Computed values

r2SCAN gives CuAlGeSe$_4$ [I$\bar{4}$] a selenium 4p occupation number per atom of 4.5 and a centroid of the occupied Se 4p PDOS (E$_{VBM}$ = 0) of -3.02 eV.
r2SCAN predicts that NbFe4Ag [F-43m] has a shortest Fe–Fe distance of 2.41 Å, a Nb–Fe nearest-neighbor distance of 2.85 Å and a Fe–Ag nearest-neighbor distance of 2.86 Å.
r2SCAN+rVV10 gives Ca$_4$GaN [Cmcm] a net magnetic moment μ of 0.04 μ_B/atom.
r2SCAN+U gives Sr$_2$FeO$_4$ [P2$_1$/c] an electron band mass of 23.00 m_e.
r2SCAN predicts that Pt4Au2Si7 [C2/m] has an average Bader volume per Pt atom of 22.5 Å^3, an average Bader volume per Au atom of 21.2 Å^3 and an average Bader volume per Si atom of 11.7 Å^3.
r2SCAN + spin-orbit coupling predicts that Sr$_2$SBr$_2$ [P$\bar{3}$m1] has an energy separation between the VBM and the split-off band of 0.21 eV, a spin splitting ΔE$_{VB}$ of 0.00 meV, a coefficient α of the SOC-induced valence-band spin splitting of 0.00 eV Å, a conduction-band spin splitting of 0.00 meV and a spin-splitting parameter α of the conduction band of 0.00 eV Å.
r2SCAN predicts that Rb$_2$Zn$_3$PuF$_{12}$ [R$\bar{3}$m] has a site-resolved magnetic moment (Pu) of 3.63 μB.
r2SCAN predicts that Hf$_3$Al$_4$C$_6$ [R$\bar{3}$m] has a mean Bader charge on hafnium atoms of 2.09 e, a mean Bader charge on aluminum atoms of 2.37 e and a mean Bader charge on carbon atoms of -2.63 e.
r2SCAN+rVV10 predicts that SrSbS$_2$F [P$\bar{1}$] has an elastic modulus c$_{45}$ of -1.2 GPa, an elastic modulus c$_{46}$ of 1.1 GPa and an elastic modulus c$_{56}$ of 0.3 GPa.
r2SCAN gives CaIrF$_6$ [R$\bar{3}$] a net magnetic moment μ of 0.12 μ_B/atom.
r2SCAN gives BaMg$_9$In$_2$ [I4$_1$/amd] an unscreened intraband plasma energy of 3.04 eV, a lowest unscreened intraband plasma energy over electric-field directions of 2.62 eV, an energy of the lowest plasmon mode of 10.44 eV, a localised surface plasmon Q factor (−ε$_1$/ε$_2$) for 633 nm light of 0.78, a solar absorptance of an opaque sample of 26 % and a light transmittance τ$_v$ of a 10 nm layer of 17 %.
r2SCAN predicts that Sn$_4$(PO$_4$)$_3$ [R3c] has a tin 5s occupation number per atom of 1.5, a normalized first moment of the occupied Sn 5s projected density of states about E$_F$ of -3.94 eV, a tin 5p occupation number per atom of 1.2, a normalized first moment of the occupied Sn 5p projected density of states about E$_F$ of -3.39 eV, a phosphorus 3p occupation number per atom of 1.0 and a normalized first moment of the occupied P 3p projected density of states about E$_F$ of -5.93 eV.
r2SCAN predicts that VNi$_{12}$Sn$_3$ [P4/mmm] has a ρλ figure of merit along the worst transport axis of 72.7 ×10⁻¹⁶ Ω m².
HSE06 gives Sr$_3$Al$_2$ZrO$_9$ [P$\bar{3}$m1] a calculated band gap in one spin channel of 6.57 eV.
HSE06 gives Na3Pm2(BO3)3 [Amm2] (remark: 4f levels left out) a calculated E$_g$ of 5.52 eV.
HSE06 predicts that YFe$_2$In [Pmma] has a calculated E$_g$ of 0.00 eV.
r2SCAN+U predicts that K$_3$Mn$_4$F$_{12}$ [Im$\bar{3}$m] has an electric field gradient V$_{zz}$ at K of 0.50 ×10²¹ V/m², a η$_Q$(K) of 0.00, a size of the K NMR quadrupolar coupling C$_Q$ of 0.736 MHz, a max. NQR freq. (K) of 0.368 MHz, an electric field gradient V$_{zz}$ at Mn of 0.94 ×10²¹ V/m² and a η$_Q$(Mn) of 0.00.
r2SCAN predicts that PrO [Fm-3m] has a praseodymium 5d occupation number per atom of 1.8, a normalized first moment of the occupied Pr 5d projected density of states about E$_F$ of -3.53 eV, an oxygen 2p occupation number per atom of 4.8 and a normalized first moment of the occupied O 2p projected density of states about E$_F$ of -5.77 eV.
r2SCAN gives AgIn$_2$SbO$_6$ [R3] a bandgap pressure coefficient α$_P$ of 18.9 meV/GPa, a calculated band gap volume deformation potential of -2.64 eV, a calculated slope of the minimum direct gap vs. ln(V/V$_0$) of -2.46 eV and a bulk modulus −V(∂P/∂V) of 140 GPa.
r2SCAN gives La$_2$NiAl [R3m] a CIE 1976 lightness of 81, a CIELAB red-green coordinate a* of -2, a b* of -1 and a chroma C* of 2.
HSE06 predicts that C$_{15}$H$_{18}$NOP [P2$_1$] has a calculated E$_g$ of 4.06 eV.
r2SCAN+rVV10 predicts that CsLaVSe$_4$ [P2$_1$/m] has a μ$_{0M}$ of 0.052 T.
r2SCAN predicts that Ca2ZnIn3 [Cm] has an interband ε$_2$ at 0.5 eV of 24, an interband ε$_2$ at 0.75 eV of 33, an interband ε$_2$ at 1 eV of 25, an interband ε$_2$ at 1.25 eV of 22, an interband ε$_2$ at 1.5 eV of 25 and an interband ε$_2$ at 2 eV of 29.
r2SCAN+rVV10 predicts that LiPtI4 [P21/c] has a platinum 5d occupation number per atom of 8.7, a centroid of the occupied Pt 5d PDOS (E$_{VBM}$ = 0) of -3.38 eV, an iodine 5p occupation number per atom of 5.2 and a centroid of the occupied I 5p PDOS (E$_{VBM}$ = 0) of -2.56 eV.
r2SCAN predicts that HfTi$_4$Zn [P4/mmm] has a hafnium 5d occupation number per atom of 3.3, a normalized first moment of the occupied Hf 5d projected density of states about E$_F$ of -1.51 eV, a titanium 3d occupation number per atom of 2.9, a normalized first moment of the occupied Ti 3d projected density of states about E$_F$ of -1.28 eV, a zinc 3d occupation number per atom of 9.9 and a normalized first moment of the occupied Zn 3d projected density of states about E$_F$ of -7.30 eV.
r2SCAN+rVV10 shifted to the HSE06 gap predicts that C$_{16}$H$_{13}$BrOS [Cc] has a long-wavelength refractive index of 1.97, an ε$_{inf}$ of 3.89, a refractive index at 589 nm of 2.17, a long-wavelength Δn of 0.734, a birefringence Δn at 589 nm of 1.129 and an E$_{onset}$ (direct absorption, α = 1/μm) of 2.72 eV.
r2SCAN gives MgRhTeO$_6$ [P$\bar{3}$1c] a rhodium 4d occupation number per atom of 7.0, a normalized first moment of the occupied Rh 4d projected density of states about E$_F$ of -3.11 eV, a tellurium 5s occupation number per atom of 0.8, a normalized first moment of the occupied Te 5s projected density of states about E$_F$ of -10.20 eV, a tellurium 5p occupation number per atom of 1.2 and a normalized first moment of the occupied Te 5p projected density of states about E$_F$ of -6.42 eV.
HSE06 gives GdBi2O4At [P4/mmm] a calculated E$_g$ of 1.20 eV.
r2SCAN predicts that Rb4NaHg3F12 [Im-3m] has a volume of 17.9 Å³/atom.
r2SCAN gives Cu$_2$InF$_6$ [Pnnm] a μ$_{0M}$ of 0.095 T.
r2SCAN predicts that Sr$_2$Ca$_3$Ga$_2$ [C2/m] has a shear modulus of 12.7 GPa, an elastic modulus of 32.0 GPa, a Poisson ratio of 0.26, a density of 2.89 g cm⁻³, a bulk modulus −V(∂P/∂V) of 22.5 GPa and a universal elastic anisotropy (A$_U$) of 1.2.
r2SCAN+rVV10 predicts that KAgZnS$_2$ [Cmme] has a m$_e$*[010] of 0.33 m_e, an effective mass of electrons along the crystallographic a axis of 0.42 m_e and an electron effective mass along the c axis of 0.47 m_e.